| compound | symmetry | case | theory | remark | result |
|---|---|---|---|---|---|
| SiGe | Imm2 | -2.4% biaxial strain in the (001) plane | hybrid DFT (HSE06) | - | volume 21.8 Å^3/atom |
| Cs2LiInCl6 | P-3m1 | under uniaxial strain of +0.75% in the [1-100] direction | DFT (r2SCAN) | - | energy difference ΔE with respect to the unstrained lattice 0.125 meV atom⁻¹; uniaxial normal stress (compression negative) 0.183 GPa |
| RbTlAu2I4 | I222 | - | r2SCAN0 | - | volume 41.0 Å^3/atom |
| Mg2SrS3 | P-3m1 | - | MS2 | doubtful: it includes the strain energy of another functional's geometry | ΔE_f -1.79 eV atom⁻¹ |
| ScTiZr6Cu4 | I4mm | - | SevenNet-l3i5 (machine-learned potential) | - | frequency of the lowest Γ-point optical mode (negative values denote imaginary frequencies) 55.01 cm-1 |
| Zr2SnSe3Te3 | P3m1 | - | r2SCAN+rVV10 | without LO-TO splitting | highest-frequency Γ mode without LO–TO splitting 238 cm-1 |
| B4NAs2Sb | I-42m | at 0.5 GPa | hybrid DFT (HSE06) | - | computed E_g 1.88 eV |
| V4ZrS5Se5 | P3m1 | - | MS-PBEl | doubtful: it includes the strain energy of another functional's geometry | ΔE_f -0.84 eV atom⁻¹ |